Computed values

NbTe2 (R3m) by DFT-LDA → density of states within about 0.2 eV of the Fermi level 0.889 states/eV per atom, mean Fermi velocity 2.543 10⁵ m/s
PdPt3GeSi3 (Pm, #6), (100) in-plane biaxial strain of -1% by DFT (PBEsol) → density of states within about 0.2 eV of the Fermi level 0.237 states/eV per atom, energy relative to the unstrained cell 2.388 meV/atom, mean in-plane stress, positive in tension -2.620 GPa
SnNa (P4/mmm, #123) by DFT (PBEsol) → density of states within about 0.2 eV of the Fermi level 0.450 states/eV per atom, mean Fermi velocity 9.929 10⁵ m/s
PtCu2 (Immm, #71) by AM05 → density of states within about 0.2 eV of the Fermi level 0.419 states/eV per atom, mean Fermi velocity 6.411 10⁵ m/s